Calculated properties

## WGa [Cmce]
r²SCAN results
net magnetization: 0.00 μB per atom

## CuSeTeTl₃ [I2₁3, No. 199], (100) slab
r2SCAN+rVV10 results
ionisation energy: 4.28 eV

## TiGe2O6 [C2/c]
r²SCAN results
shear modulus G: 54 GPa
modulus of elasticity in tension: 137 GPa

## CoI2O9 [P-3c1]
r2SCAN+U results
bulk modulus: 113 GPa